First-principles data

B2GP-PLYP-D3(BJ)//ωB97X-D3(BJ) predicts that the gas-phase dissociation CCl2Br → CClBr + Cl (remark: not checked against measurements) has a bond dissociation energy at 0 K of 2.93 eV.
B2GP-PLYP-D3(BJ)//ωB97X-D3(BJ) predicts that the dissociation of SFCl into SCl and F in the gas phase (remark: not checked against measurements) has a bond dissociation energy at 0 K of 3.41 eV.
PBE0-D3(BJ)//ωB97X-D3(BJ) gives the gas-phase dissociation Co(CO)2(NO)(CNMe) → Co(CO)2(CNMe) + NO (CNMe: methyl isocyanide) (remark: not checked against measurements) a bond dissociation energy at 0 K of 1.86 eV.
ωB97M-V//ωB97X-D3(BJ) gives the gas-phase dissociation SnF4(NHMe2) → SnF4 + HNMe2 (remark: not checked against measurements) a bond dissociation energy at 0 K of 1.45 eV.